First-principles data

compound & case & functional & remark & out-of-plane polar off-centering of cations relative to anions in cation plane 8 [angstrom] \\
\hline
a shorted capacitor of polar (Pca21) ZrO2 (001) between W(110) electrodes & 8 cation planes thick, bcc W strained to fit the film, abrupt single-domain model, polarization counted from cubic fluorite, with 1/2 O added for each outermost cation at its top interface, polarized toward the top interface, planes counted from the interface that the polarization points away from & r²SCAN+rVV10 & not checked against measurements & 0.25 \\